Computed values

We ran r2SCAN on r2SCAN+rVV10 geometries on intact adsorbed SiH3(NMe2) on Mo(110), with half a layer of O in threefold hollows (2×1) (coverage 0.89 per nm²) (remark: at best metastable, as a reacted form is lower) and found that its work function (WF) of the surface with the adsorbed species is 4.28 eV.
When intact adsorbed (1,5-cyclooctadiene)(ethylcyclopentadienyl)iridium on pristine iridium (111) substrate (surface coverage 0.63 nm⁻²) is calculated with r2SCAN on r2SCAN+rVV10 geometries (remark: partly dissociated, with a bond stretched by over 18%), the work function (WF) of the surface with the adsorbed species is 4.16 eV.
When the adsorbed product of the step MeOH → OMe* + H* (MeOH dissociates at a bond to H) on bare TiN(100) (coverage 0.86 per nm²) is calculated with r2SCAN on r2SCAN+rVV10 geometries (remark: the program warned about the relaxation's electronic state; the product may have lower forms), the work function (WF) of the surface with the adsorbed species is 3.35 eV.
We ran r2SCAN on r2SCAN+rVV10 geometries on reacted SOCl2 (split into S (on Si and Ti), O (on Si and Ti) and 2 × Cl (on Ti)) on bare C54-TiSi2(001) (coverage 0.64 per nm²) (remark: the thin slab distorts; the surface is metastable, as it has a lower form; other products may be lower) and found that its work function (WF) of the surface with the adsorbed species is 4.63 eV.
When the adsorbed product of the step WF5* → WF4* + F* (earlier: WF6 dissociates at its bond to F) on pristine cobalt (0001) substrate (surface coverage 1.19 nm⁻²) is calculated with r2SCAN on r2SCAN+rVV10 geometries (remark: the product may have lower forms), the work function (WF) of the surface with the adsorbed species is 5.42 eV.
We ran r2SCAN on r2SCAN+rVV10 geometries on the adsorbed product of the step W(CO)5* → W(CO)4* + CO* (earlier: W(CO)6 dissociates at its bond to CO) on pristine platinum (111) substrate (surface coverage 0.94 nm⁻²) (remark: the program warned about the relaxation's electronic state; the product may have lower forms) and found that its work function (WF) of the surface with the adsorbed species is 6.10 eV.
When adsorbed MgCp2 (with a ligand detached from its metal) on bare NiAl(110) (coverage 1.08 per nm²) is calculated with r2SCAN on r2SCAN+rVV10 geometries (remark: partly dissociated, with a bond stretched by over 18%), the work function (WF) of the surface with the adsorbed species is 4.29 eV.
We ran r2SCAN on r2SCAN+rVV10 geometries on intact adsorbed NH on O(2×2)/Ru(0001) surface with hcp-site O at 1/4 ML coverage (surface coverage 0.99 nm⁻²) and found that its work function (WF) of the surface with the adsorbed species is 4.98 eV.